Computed values

* AlZn2La2Ca2 (R3m), periodic 4/4 multilayer: DFT-HSE06 density of electronic states g(E) within roughly 0.4 eV on either side of the Fermi level 0.713 states/eV per atom